Calculated properties

Within rev-vdW-DF2, a 2D sheet of Cr₂Se₂Te is found to have an E_form of -0.2 eV atom⁻¹.
Within MACE-MPA-0 (machine-learned potential), NiCuAl intermetallic [I4mm] is found to have a G_H of 37.60 GPa, a Young's modulus E in the Hill approximation of 103.8 GPa, an elastic stiffness constant C11 of 149.1 GPa, an elastic stiffness constant C12 of 147.1 GPa, an elastic stiffness constant C13 of 128.9 GPa and an elastic stiffness constant C33 of 203.2 GPa.
CaMgCd2Cl8 [P2/m] (1 + 1 superlattice) was studied in PBE0, where its calculated band gap E_g equals 5.8 eV.
Zr2Ta2Si3Ge [Pm] was studied in PET-MAD-S 1.6 (machine-learned potential), where its θ_D^el equals 376.1 K.
Zn₄S₂TeSe [P4̄m2] (superlattice with a 1 + 1 repeat) was studied in PBE, where its V/N equals 23 Å^3/atom.
Within LDA, a 2D sheet of HfSe₂ (hafnium selenide) (bilayer, parallel stacking, Se over Se) is found to have an ionization potential (IP) of 6.4 eV.
Within rev-vdW-DF2, a 2D sheet of BiSnSbTe₄ (parallel-stacked bilayer, Te on top of Bi) is found to have a calculated minimum direct band gap of 0.535 eV.
Within PBE+D3(BJ), Al₂SbAs [Pmc2₁] (superlattice with a 1 + 1 repeat) is found to have a V/N of 26 Å^3/atom.
A sheet of TaS2 was studied in PBE+D3(BJ), where its lattice parameter a equals 3.311 Å, its ⟨d_NN⟩ equals 2.472 Å and its distance between the outermost atomic planes equals 3.136 Å.
Within LDA, NbHfSi₂C₄ [P3m1] (superlattice with a 1 + 1 repeat) is found to have a density of electronic states g(E) within roughly 0.4 eV on either side of the Fermi level of 0.304 states/eV per atom.
InAlPSb [P3m1] was studied in PBE, where its V/N equals 28 Å^3/atom.
Within r²SCAN+SOC, Au2Pd2In3Sn [Pmm2] (remark: doubtful: it includes the strain energy of another functional's geometry) is found to have an E_form of -0.3 eV atom⁻¹.
Within PET-MAD-S 1.6 (machine-learned potential), PdPtCd₄Zn₂ intermetallic [Pmm2] (superlattice with a 2 + 2 repeat) is found to have a V/N of 17 Å^3/atom.
Within PBE0@PBE, a sheet of HfSSe (two layers, parallel, S over Se) is found to have a calculated band gap E_g of 2.1 eV.
Within PBE+D3(BJ), SnZrSSe₃ [P3m1] (superlattice with a 2 + 2 repeat) is found to have an E_form of -0.9 eV atom⁻¹.
Within PBE, PdPtNi₂Zn₄ intermetallic [Pmmm] (superlattice with a 1 + 1 repeat) is found to have a V/N of 13 Å^3/atom.
Within PW91, K₂TeCl₆ [Fm3̄m] is found to have a hole conductivity effective mass (directional harmonic mean) of 1.532 mₑ.
Within PBEsol, MgLaScO4 [I4mm] (1 + 1 superlattice) is found to have a V/N of 12 Å^3/atom.
Nb₆AlGa intermetallic [Pm3̄] (superlattice with a 1 + 1 repeat) was studied in PBEsol, where its E_form equals -0.2 eV atom⁻¹.
Within r²SCAN+D3(BJ), CsRbCu₂S₄ (cesium rubidium copper sulfide) [C2/m] (superlattice with a 2 + 2 repeat) (remark: doubtful: it includes the strain energy of another functional's geometry) is found to have an E_form of -0.7 eV atom⁻¹.
Within SevenNet-0 (machine-learned potential), 2H delafossite AlAuO₂ is found to have an E_form of -1.9 eV atom⁻¹.
WMoCo6 [P-6m2] was studied in PBE, where its E_form equals -0.1 eV atom⁻¹.
Within LDA, Nb2HfCN2 [I4/mmm] is found to have a calculated band gap E_g of 0.0 eV.
Ta₂NbCrP₄ (tantalum niobium chromium phosphide) [Pmm2] (superlattice with a 1 + 1 repeat) was studied in r2SCAN (remark: doubtful: it includes the strain energy of another functional's geometry), where its E_form equals -0.8 eV atom⁻¹.
Within PBE, W2VCrN4 [Pmm2] (2 + 2 superlattice) is found to have a V/N of 9 Å^3/atom.
Cs2Sn2IBrCl4 [P4/mmm] (2 + 2 superlattice) was studied in PBE, where its calculated band gap E_g equals 0.8 eV.
Within PBEsol, SnCsIBr₂ perovskite [P4/mmm] is found to have a V/N of 41 Å^3/atom.
Al₂PAs [R3m] was studied in WC, where its elastic stiffness constant C33 equals 150.8 GPa, its elastic stiffness constant C44 equals 37.26 GPa, its Poisson's ratio (Hill) equals 0.269, its H_V (empirical estimate) equals 6.382 GPa, its longitudinal wave velocity of the polycrystalline aggregate equals 6.653 km s⁻¹ and its transverse sound velocity v_t of the polycrystalline aggregate equals 3.742 km s⁻¹.
Within AM05, CdNiS2 [P3m1] is found to have a density of electronic states g(E) within roughly 0.4 eV on either side of the Fermi level of 0.762 states/eV per atom, a spin polarisation in the vicinity of the Fermi level of -30.64 % and a maximum spin magnetic moment on a single atom of 0.816 μB.
ErAu intermetallic [Cmcm] was studied in PBEsol, where its E_form equals -0.9 eV atom⁻¹.
GaNiZn2Sb2 [P-4m2] (1 + 1 superlattice) was studied in PBE, where its calculated band gap E_g equals 0.0 eV.
A 2D sheet of PtSe₂ (platinum selenide) was studied in PBE+D3(BJ), where its ionization potential (IP) equals 5.6 eV.